DFT results

With HSE06, we obtain for HgCd5S3Te3 (Cm, No. 8) (+0.8% (001) biaxial strain) a largest Hg–ligand distance in the first coordination shell of 2.786 Å and an out-of-plane strain ε_⊥ for the (001) orientation of -0.906 %.
Calculations on Mg7CuO8 (P4/mmm) with HISS yield a highest spin moment of any atom of 0.812 μB.
With rMS-RPBEl, we obtain for Pt2Au3 (R-3m) (at 4 GPa) a DOS near E_F (about ±0.2 eV) of 0.441 states/eV per atom.
With r2SCAN, we obtain for SnFeMg (P4/nmm, No. 129) (↑↓↑↓ spin order) a highest spin moment of any atom of 2.622 μB and a ΔE vs. the FM-start solution of 151.6 meV per Fe atom.